Compound, System, Functional, Remark, Result
reaction H2SO4 + Ti(OH)3(NHTi(OH)3) → Ti(OH)3(OS(O)2(OH)) + Ti(OH)3(NH2) in aqueous solution, "undissociated molecules at 1 mol/L in pure water, no explicit solvent", PBE0-D3(BJ)/SMD//B3LYP-D4, checked against only a few measurements, reaction Gibbs energy Δ_rG at 25 °C -94.6 kJ/mol
solution-phase reaction H2O2 + GeF(OH)2(OSiH3) → GeF(OH)2(OOH) + SiH3(OH) (solvent: water), "undissociated molecules at 1 mol/L in pure water, no explicit solvent", LC-ωPBE-D3(BJ)/SMD//B3LYP-D4, checked against only a few measurements, reaction Gibbs energy Δ_rG at 25 °C 27.3 kJ/mol
the aqueous reaction HCl + Si(OH)(NHSiH3)3 → SiH3(NH2) + SiCl(OH)(NHSiH3)2, "undissociated molecules at 1 mol/L in pure water, no explicit solvent", ωB97M-V/SMD//B3LYP-D4, checked against only a few measurements, reaction Gibbs energy Δ_rG at 25 °C -30.8 kJ/mol; electronic energy of reaction -28.3 kJ/mol
solution-phase reaction HF + GeH(OH)(GeH3)2 → H2 + GeF(OH)(GeH3)2 (solvent: water), "undissociated molecules at 1 mol/L in pure water, no explicit solvent", DLPNO-CCSD(T)/CBS//B3LYP-D4 plus ωB97M-V/SMD solvation, checked against only a few measurements; the continuum hydrates HF too weakly, reaction Gibbs energy Δ_rG at 25 °C -43.9 kJ/mol
NH3(aq) + Ga(OH)2(OGa(OH)2(H2O))(H2O)(aq) → Ga(OH)2(NH2)(H2O)(aq) + Ga(OH)3(H2O)(aq), "undissociated molecules at 1 mol/L in pure water, no explicit solvent", r²SCAN-D4/SMD//B3LYP-D4, checked against only a few measurements, reaction Gibbs energy Δ_rG at 25 °C 2.8 kJ/mol
solution-phase process Si(CH3)3(OSi(OH)3) + H2O2 → Si(CH3)3(OOH) + Si(OH)4 (solvent: water), "undissociated molecules at 1 mol/L in pure water, no explicit solvent", r²SCAN-D4/SMD//B3LYP-D4, checked against only a few measurements, reaction Gibbs energy Δ_rG at 25 °C 15.0 kJ/mol
the aqueous reaction NH3 + Si(OH)3(SiH3) → Si(OH)3(NH2) + SiH4, "undissociated molecules at 1 mol/L in pure water, no explicit solvent", ωB97M-V/C-PCM//B3LYP-D4, checked against only a few measurements, reaction Gibbs energy Δ_rG at 25 °C -83.6 kJ/mol
the aqueous reaction HF + SiF(OH)2(NHSiH3) → SiH3(NH2) + SiF2(OH)2, "undissociated molecules at 1 mol/L in pure water, no explicit solvent", ωB97M-V/SMD//B3LYP-D4, checked against only a few measurements; the continuum hydrates HF too weakly, reaction Gibbs energy Δ_rG at 25 °C -64.5 kJ/mol; electronic energy of reaction -56.2 kJ/mol